Simulation summary

InGaZnO4 in the amorphous phase, O atom (bonded to 1 In and 2 Ga; 3.50 Å from the defect) at interstitial H (charge +1; as a hydroxyl; nearest metals Ga at 2.4 Å, Zn at 2.6 Å, Ga at 2.6 Å, Ga at 3.1 Å and Zn at 3.1 Å) by r2SCAN (remark: such values missed their lab check; a learned potential made the glass) → ¹⁷O NMR quadrupolar coupling parameter C_Q 5.27 MHz, asymmetry parameter of the nuclear quadrupole interaction 0.80